DFT results

cubic Y2O3 (space group Ia-3), F on O's site next to interstitial H, charge -1, spin 1/2, about C1 symmetry, nucleus: Y with 6 O at 2.24 to 2.38 Å, 3.66 Å from the atom with the most spin; DD-PBE0 on HSE06 geometries (remark: hardly checked against measurements for such a metal; the orbital term is left out, and may be large; the isotropic part lacks core polarization); isotropic ⁸⁹Y hyperfine coupling a: -24.0 MHz; axial ⁸⁹Y hyperfine coupling b (A∥ = a + 2b): -3.15 MHz
α-alumina, Y–Zn complex (Y_{Al}–Zn_{Al}), charge +2, spin 3/2, about C1 symmetry, nucleus: Y with 8 O at 2.07 to 3.02 Å, part of the defect, 3.04 Å from the atom with the most spin; HSE06 (remark: the ground state is unsure; the isotropic part lacks core polarization); isotropic ⁸⁹Y hyperfine coupling a: -4.98 MHz; axial ⁸⁹Y hyperfine coupling b (A∥ = a + 2b): -0.97 MHz